First-principles data

At the DFT-PBEsol level, Cr3Cu7 (C2/m) (remark: not the ground state) shows a formation energy of 0.27 eV per atom.
According to PBEsol+D3(BJ), Bi2InO4F (C2/m) (+1.6% biaxial strain parallel to (001)) has a volume of 14.0 Å³ per atom.
According to r2SCAN-L, Ta4NbMo5 (P4/mmm) has a calculated band gap of 0.00 eV.
At the DFT-HSE06 level, Sc2Ir3Pb2 (R3m) (using the Sc2Ir3Sn2 cell parameters) shows a density of states within about 0.2 eV of the Fermi level of 0.250 states/eV per atom.